First-principles data

double perovskite Sr2MnUO6 was studied in r2SCAN+U, where its saturation magnetization equals 0.41 T.
Within r2SCAN+U+rVV10, Co(HSeO3)2·2H2O [No. 14] is found to have a saturation magnetization of 0.20 T.
Co2Al [No. 63] was studied in DFT-r2SCAN, where its saturation magnetization equals 0.97 T and its spin polarization at the Fermi level equals -51 %.
Within DFT-r2SCAN, Na5CuF8 [No. 65] is found to have a saturation magnetization of 0.12 T.
Within DFT-r2SCAN, AuInCr4S8 [No. 216] is found to have a saturation magnetization of 0.52 T.
Within DFT-r2SCAN, V2Ni9Cu [No. 123] is found to have a saturation magnetization of 0.042 T and a spin polarization at the Fermi level of -53 %.
Within DFT-r2SCAN, AcRhPuO6 [No. 149] is found to have a saturation magnetization of 0.17 T.
Within r2SCAN+U, CuCrV4O12 [No. 5] is found to have a saturation magnetization of 0.15 T.
Within DFT-r2SCAN, Fr2KEuF6 [No. 225] is found to have a saturation magnetization of 0.32 T.
Within DFT-r2SCAN, Mg3CrHf2N6 [No. 12] is found to have a saturation magnetization of 0.18 T and a spin polarization at the Fermi level of 99 %.
Within r2SCAN+U, Ca3Cu3(AsO4)4 [No. 14] is found to have a saturation magnetization of 0.034 T.
CrTi4Se8 [No. 166] was studied in DFT-r2SCAN, where its saturation magnetization equals 0.23 T and its spin polarization at the Fermi level equals 64 %.
Within r2SCAN+U, NiRhIrO6 [No. 163] is found to have a saturation magnetization of 0.25 T and a spin polarization at the Fermi level of -98 %.
Mn9Co7 [No. 221] was studied in DFT-r2SCAN, where its saturation magnetization equals 1.86 T and its spin polarization at the Fermi level equals 84 %.
Within DFT-r2SCAN, Cs3Rb2PuO6 [C2/m] is found to have a saturation magnetization of 0.044 T.
tavorite-type LiCr(PO4)F was studied in r2SCAN+U, where its saturation magnetization equals 0.41 T.